As2BaFeZn [P4/nmm, No. 129]; revTPSS; density 6.40 g cm⁻³; N(EF) 0.09 per eV per atom
BeO6Ta2 [P321, No. 150]; HSE; computed Eg^dir 5.08 eV
Hg6S6Ti2V [R-3, No. 148]; r²SCAN; heat of formation -0.8 eV per atom
NbNi3O6 [P-3m1, No. 164]; r2SCAN+U; density 5.55 g cm⁻³; energy above the lowest-energy combination of other phases 318 meV per atom; N(EF) 0.16 per eV per atom
O5ScTiY [Pbam, No. 55]; r²SCAN; density 4.51 g cm⁻³; atomisation energy per atom 7.03 eV per atom
BaNbO6RuSr [P6_3/mmc, No. 194]; PBEsol+DMFT at 600 K, paramagnetic; largest DMFT instantaneous local moment m_inst along the spin quantisation axis 1.28 Bohr magnetons; largest PM-state long-lived site magnetic moment along one axis calculated with DMFT 0.04 Bohr magnetons; computed paramagnetic-phase band gap from dynamical mean-field theory 0.2 eV
anti-PbO-type cobalt(II) sulfide; r²SCAN; G 26 GPa
ScGa2N3 [I4/mmm]; r²SCAN; volume 10 Å³ per atom
AlO4W [P2_1/m, No. 11]; r2SCAN+U; density 6.57 g cm⁻³ [experimental value: AlO4W (C2/m): density 7.69 g/cm³ (single crystal)]
Sb4Sc2V3 [I4/mmm, No. 139]; r2SCAN+rVV10; magnetization M 0.0 Bohr magnetons per atom
N2TiY2 [P6_3/mmc, No. 194]; r²SCAN; volume 17 Å³ per atom
pyrochlore aluminum fluoride; r²SCAN; magnetization M 0.0 Bohr magnetons per atom
Al2LaO6Pr [R32, No. 155]; r²SCAN; G 113 GPa; Young's modulus 286 GPa
TeS2 [P21212]; r2SCAN+rVV10; G 10 GPa; Young's modulus 25 GPa
Fe2GaO6Rb3 [P2_1, No. 4]; HSE; magnetization M 0.0 Bohr magnetons per atom
CsFeO6Ti2 [Immm, No. 71]; r2SCAN+U+rVV10; volume 15 Å³ per atom
rocksalt thorium mononitride [Fm-3m, No. 225]; r²SCAN; bulk elastic modulus 186 GPa [experimental value: bulk modulus 175 GPa (NaCl-type, synchrotron XRD)]
NiPt2Cd [P4/mmm]; r²SCAN; computed band gap 0.0 eV
GaSe (gallium selenide) [I-4, No. 82]; vdW-DF-cx; computed band gap 0.8 eV [experimental value: GaSe (hexagonal layered): band gap 2.03 eV (direct)]
Hf11N12(10-14) slab [R-3m, No. 166]; r²SCAN; specific surface energy 2.1 J m⁻²
MnNi3Si8 [Pm-3m]; r²SCAN; density 4.84 g cm⁻³; energy above the lowest-energy combination of other phases 19 meV per atom; atomisation energy per atom 4.85 eV per atom; N(EF) 0.29 per eV per atom
B2PS [P-3m1, No. 164]; r2SCAN+rVV10; heat of formation -0.4 eV per atom
Hf4MnAlB4 [P-6m2]; r²SCAN; volume 14 Å³ per atom
Fe2Mg5O8 [P-3m1, No. 164]; r²SCAN; computed band gap 1.5 eV
Ge5Pt3 [Pm, No. 6]; r²SCAN; heat of formation -0.3 eV per atom
Pd3H2 [R-3c]; r²SCAN; heat of formation -0.1 eV per atom
Al4Fe3Si [C2/c, No. 15], double counting: fixed, bands: pbesol, kelvin: 600; PBEsol+DMFT at 600 K with a fixed double counting; magnetic-ion share of the DMFT DOS at the gap edge where that share is smaller (0 if gapless or if a wide band sets the gap) 0.00 %
AlCo3 [P4/mmm, No. 123]; r²SCAN; density 7.45 g cm⁻³; energy above the lowest-energy combination of other phases 16 meV per atom; atomisation energy per atom 4.70 eV per atom; N(EF) 0.46 per eV per atom
Fe3Ge [I4/mmm]; r2SCAN with spin-orbit coupling in second variation; r2SCAN m_orb at the site with the largest local moment 0.047 Bohr magnetons
AsKMn2Te [I4mm, No. 107]; HSE; computed Eg^dir 1.87 eV
CaCr2S4 [Pnma]; r²SCAN; G 54 GPa; Young's modulus 135 GPa
Fe2Se3 (iron(III) selenide) [Imm2, No. 44]; r²SCAN; G 14 GPa; Young's modulus 36 GPa